Simulation summary

| Compound | Space group | Theory | Size of the longitudinal piezoelectric coefficient d along c [pC/N] |
|---|---|---|---|
| LaGaN2 | Pna21, No. 33 | r2SCAN, for one domain at 0 K | 12.9 |
| ordered NaSn0.5Ge0.5I1.5Br1.5 | R3, No. 146 | r2SCAN+rVV10, for one domain at 0 K | 65.2 |
| Ba3BiFeTi3O12 | R3m, No. 160 | PBEsol+U, for one domain at 0 K | 11.1 |
| MgSiN2 | Pmc21 | r2SCAN, for one domain at 0 K | 5.8 |